DFT results

At the r2SCAN+rVV10 level, initially bare TiN(100), after replacing 5.6 N per nm² by 2 O each (0.71 nm² cell) (remark: a rebuilt layer, which a real surface needn't reach; from a provisional projection) shows a mean ICOHP per O–Ti bond, added O with 2 Ti neighbours of -5.88 eV and a ⟨ICOBI⟩(O–Ti), added O, CN_Ti = 2 of 0.97.